{"formula": "Bi5S8", "sg": "F-43m", "case": "neutral Bi interstitial, 26-atom cell, Bi-rich", "xc": "DFT-PBEsol", "E_form [eV]": -2.01}
{"formula": "nickel metavanadate (NiV₂O₆)", "sg": "#15", "case": "Oᵢ (q = 0), supercell size: 36 atoms, reference: pure elements", "xc": "DFT (LDA)", "remark": "doubtful: it includes the strain energy of another functional's geometry", "E_form [eV]": 0.55}